## a-InGaO (In:Ga = 1:5), Ga atom (neighbours O at 1.84, 1.87 and 1.87 Å; H at 1.54 Å; nearest metal Ga at 3.13 Å; 1.54 Å from the defect) at an O vacancy holding two H (charge 0; as two H on metals; the missing O was bonded to 1 In and 2 Ga; nearest metals Ga at 2.0 Å, In at 2.0 Å, Ga at 2.4 Å, Ga at 3.0 Å and Ga at 3.2 Å)
HSE06 ΔSCF on r²SCAN geometries results
remark: not checked against measurements; a learned potential made the glass
core-electron binding energy shift ΔCEBE of Ga 2p from the Ga mean in the defect-free film: 0.10 eV

## amorphous Ga-Zn oxide (Ga:Zn = 5:1), Ga atom (with a share of the trapped electrons; neighbours O at 1.81, 1.98 and 2.02 Å; nearest metal Ga at 2.32 Å; 2.51 Å from the defect) at an O vacancy holding one H (charge -1; as H on metal; the missing O was bonded to 3 Ga; nearest metals Ga at 1.8 Å, Ga at 1.8 Å, Ga at 2.5 Å, Ga at 3.4 Å and Ga at 3.7 Å)
LAK ΔSCF on r²SCAN geometries results
remark: not checked against measurements; a learned potential made the glass; metals trap two of the electrons; without the cell's charged background, about 0.2 eV higher per unit of positive charge
core-electron binding energy shift ΔCEBE of Ga 2p from the Ga mean in the defect-free film: -0.68 eV